formula & space group & case & experiment & theory & result \\
\hline
hexagonal ScMgB$_{4}$ & P6/mmm & - & - & r2SCAN meta-GGA & calculated density 3.17 g/cm^3; energy relative to the most stable decomposition products 6 meV/atom; cohesive energy of the solid 5.62 eV per atom; DOS(E$_{F}$) 0.15 per eV per atom \\
monoclinic La$_{4}$GeI$_{5}$ & C2/m & - & - & r2SCAN+rVV10 & calculated density 5.48 g/cm^3; energy relative to the most stable decomposition products 10 meV/atom; cohesive energy of the solid 4.37 eV per atom; DOS(E$_{F}$) 0.47 per eV per atom \\
SrMgZnN2 & P3 & - & - & r2SCAN meta-GGA & calculated density 4.93 g/cm^3; energy relative to the most stable decomposition products 26 meV/atom; cohesive energy of the solid 3.58 eV per atom \\
rhombohedral Na$_{2}$Ca$_{2}$N & R$\bar{3}$m & - & - & r2SCAN meta-GGA & calculated density 1.61 g/cm^3; energy relative to the most stable decomposition products 11 meV/atom; cohesive energy of the solid 2.75 eV per atom; DOS(E$_{F}$) 0.34 per eV per atom \\
rhombohedral Na$_{5}$Ca$_{2}$N & R$\bar{3}$m & - & - & r2SCAN+rVV10 & calculated density 1.39 g/cm^3; energy relative to the most stable decomposition products 8 meV/atom; cohesive energy of the solid 2.20 eV per atom; DOS(E$_{F}$) 0.39 per eV per atom \\
tetragonal Tb$_{3}$Ge$_{2}$ReO$_{12}$ & I4$_{1}$/a & spin-unpolarized & - & r2SCAN meta-GGA & calculated density 7.67 g/cm^3 \\
rhombohedral sodium tantalum oxide & R3c & - & NaTaO3 (perovskite type, Pnma): density 7.119 g/cm³ (X-ray cell volume) & r2SCAN+rVV10 & calculated density 7.13 g/cm^3; energy relative to the most stable decomposition products -53 meV/atom; cohesive energy of the solid 6.54 eV per atom \\
trigonal ScAlN$_{2}$ & P3m1 & - & - & r2SCAN meta-GGA & calculated density 3.68 g/cm^3; energy relative to the most stable decomposition products 216 meV/atom; cohesive energy of the solid 5.99 eV per atom \\
Fe3RuS8 & P2/m & - & - & r2SCAN+rVV10 & calculated density 5.24 g/cm^3; energy relative to the most stable decomposition products 22 meV/atom; cohesive energy of the solid 4.43 eV per atom \\
monoclinic strontium chlorate & P2$_{1}$ & - & Sr(ClO3)2 (orthorhombic, Fdd2): density 3.15 g/cm³ (single crystal) & r2SCAN meta-GGA & calculated density 2.93 g/cm^3; energy relative to the most stable decomposition products 140 meV/atom; cohesive energy of the solid 3.21 eV per atom \\
monoclinic LaYO$_{2}$(O$_{2}$) & Cm & - & - & r2SCAN meta-GGA & calculated density 5.71 g/cm^3; energy relative to the most stable decomposition products 28 meV/atom; cohesive energy of the solid 6.39 eV per atom \\
monoclinic Cu$_{4}$Si$_{2}$SeS$_{5}$ & Cm & - & - & r2SCAN meta-GGA & calculated density 4.23 g/cm^3; energy relative to the most stable decomposition products 12 meV/atom; cohesive energy of the solid 4.03 eV per atom \\
hexagonal NaMnHTe & P$\bar{6}$m2 & - & - & r2SCAN+rVV10 & calculated density 4.46 g/cm^3; cohesive energy of the solid 2.79 eV per atom \\
Li8ZrW6N12 & P-31m & - & - & r2SCAN meta-GGA & calculated density 9.37 g/cm^3; energy relative to the most stable decomposition products 6 meV/atom; cohesive energy of the solid 5.49 eV per atom \\
cubic RbNa$_{2}$Bi & Fm$\bar{3}$m & - & - & r2SCAN+rVV10 & calculated density 4.52 g/cm^3; energy relative to the most stable decomposition products -5 meV/atom; cohesive energy of the solid 1.92 eV per atom \\
Hf4MoN2 & I4/mmm & - & - & DFT (PBEsol) & calculated density 13.44 g/cm^3; energy relative to the most stable decomposition products 46 meV/atom; DOS(E$_{F}$) 0.56 per eV per atom \\
trigonal BaNi$_{4}$O$_{8}$ & P$\bar{3}$m1 & - & - & r2SCAN+U & calculated density 4.85 g/cm^3; energy relative to the most stable decomposition products 79 meV/atom \\
tetragonal Ta$_{2}$W$_{3}$Si$_{10}$ & I4/mmm & - & - & r2SCAN meta-GGA & calculated density 9.57 g/cm^3; energy relative to the most stable decomposition products 31 meV/atom; cohesive energy of the solid 6.11 eV per atom; DOS(E$_{F}$) 0.17 per eV per atom \\
YRuO4 & P21/c & - & - & r2SCAN meta-GGA & calculated density 5.88 g/cm^3; energy relative to the most stable decomposition products -33 meV/atom; cohesive energy of the solid 5.93 eV per atom \\
Ge7Te8 & P-3m1 & - & - & r2SCAN meta-GGA & calculated density 5.67 g/cm^3; energy relative to the most stable decomposition products 31 meV/atom; cohesive energy of the solid 3.05 eV per atom; DOS(E$_{F}$) 0.18 per eV per atom \\
tetragonal AgCd$_{2}$AsI$_{2}$ & I$\bar{4}$m2 & - & - & r2SCAN meta-GGA & calculated density 5.34 g/cm^3; energy relative to the most stable decomposition products 73 meV/atom; cohesive energy of the solid 2.09 eV per atom \\
tetragonal Ba$_{2}$HfO$_{4}$ & I4/mmm & - & - & r2SCAN meta-GGA & calculated density 7.34 g/cm^3; energy relative to the most stable decomposition products -10 meV/atom; cohesive energy of the solid 6.54 eV per atom \\
orthorhombic MgFeAlO$_{4}$ & Imma & - & - & r2SCAN+U & calculated density 4.10 g/cm^3; energy relative to the most stable decomposition products 31 meV/atom \\
monoclinic Ni$_{17}$O$_{24}$ & P2/m & - & - & r2SCAN+U & calculated density 5.56 g/cm^3; energy relative to the most stable decomposition products 61 meV/atom \\
zinc-blende ZnS & F-43m & - & density 4.088 g/cm³ (sphalerite, at STP), cohesive energy 609 kJ/mol, or 3.16 eV per atom (zinc blende) & r2SCAN+rVV10 & calculated density 4.18 g/cm^3; energy relative to the most stable decomposition products -571 meV/atom; cohesive energy of the solid 3.35 eV per atom \\
B2 ScRu & Pm-3m & - & density 7.4 g/cm³ (B2) & r2SCAN meta-GGA & calculated density 7.45 g/cm^3; energy relative to the most stable decomposition products -34 meV/atom; cohesive energy of the solid 5.72 eV per atom; DOS(E$_{F}$) 0.76 per eV per atom \\
tetragonal Li$_{4}$AgAuSb$_{2}$ & P$\bar{4}$m2 & - & - & r2SCAN meta-GGA & calculated density 6.70 g/cm^3; energy relative to the most stable decomposition products 20 meV/atom; cohesive energy of the solid 2.75 eV per atom; DOS(E$_{F}$) 0.01 per eV per atom \\
LiCu2ZnTe4 & I-42m & - & - & r2SCAN+rVV10 & calculated density 5.59 g/cm^3; energy relative to the most stable decomposition products 146 meV/atom; cohesive energy of the solid 2.94 eV per atom; DOS(E$_{F}$) 0.78 per eV per atom \\
rhombohedral LaTbSbS & R3m & - & - & rev-vdW-DF2 & calculated density 6.89 g/cm^3; energy relative to the most stable decomposition products 55 meV/atom; DOS(E$_{F}$) 0.46 per eV per atom \\
tetragonal Cd$_{2}$SeS & I$\bar{4}$2d & - & - & r2SCAN meta-GGA & calculated density 5.16 g/cm^3; energy relative to the most stable decomposition products 4 meV/atom; cohesive energy of the solid 2.69 eV per atom \\
cubic LiCu$_{2}$Al & Fm$\bar{3}$m & - & - & r2SCAN meta-GGA & calculated density 5.39 g/cm^3; energy relative to the most stable decomposition products -12 meV/atom; cohesive energy of the solid 3.45 eV per atom; DOS(E$_{F}$) 0.27 per eV per atom \\
CuInAs2Se6 & P31c, trigonal & - & - & r2SCAN meta-GGA & calculated density 5.01 g/cm^3; energy relative to the most stable decomposition products 87 meV/atom; cohesive energy of the solid 2.93 eV per atom \\